{"formula": "Al on Hf's site in a stack of monoclinic HfO2(010) between Mo(110) electrodes with 5.6 more O per nm²", "case": "5.4 Å from the electrode's outer plane at interface 1, in the monoclinic HfO2, at a site bonded to 7 O, 9.4×10¹³ per cm²", "xc": "r²SCAN", "remark": "one site in one model; not checked against measurements", "E_f at the electrode Fermi level, relative to fcc Al and hcp Hf [eV]": 2.55}
{"formula": "O vacancy in a stack of monoclinic HfO2(001) sandwiched between TiN(111) electrodes", "case": "at interface 1, 2.1 Å away from the last atomic plane of the electrode, bonded to 2×Hf and 1×Ti, 6.3×10¹³ cm⁻²", "xc": "PBEsol", "remark": "one site in one model; not checked against measurements", "defect formation energy at the electrode Fermi level, referenced to O2 molecules [eV]": 5.84, "ΔE for O scavenging from this site into an inner N site of the electrode, displaced N towards or into the interface (negative if favourable) [eV]": 5.68, "E_scav(O), this site → pre-existing V_N in the electrode (negative = exothermic) [eV]": 1.28, "O transfer energy from this site to the nearer interface (negative = favourable) [eV]": 0.72}
{"formula": "interstitial oxygen in a stack of amorphous HfO2 sandwiched between TaN(001) electrodes with 4.8 more O atoms per nm²", "case": "9.7 Å from the electrode's outer plane at interface 1, in the amorphous HfO2, 8.0×10¹³ per cm²", "xc": "HSE06", "remark": "one site in one model; includes a wider rearrangement of the stack; a lone defect's would differ; only one void was searched; not checked against measurements", "defect formation energy at the electrode Fermi level, referenced to O2 molecules [eV]": -3.41}
{"formula": "interstitial O in a stack of orthorhombic Hf0.5Zr0.5O2 between TiN(111) electrodes with 5.6 more O per nm²", "case": "embedded 2.6 Å in the electrode at interface 1, 6.3×10¹³ cm⁻²", "xc": "r²SCAN", "remark": "one site in one model; not checked against measurements", "defect formation energy at the electrode Fermi level, referenced to O2 molecules [eV]": 1.13}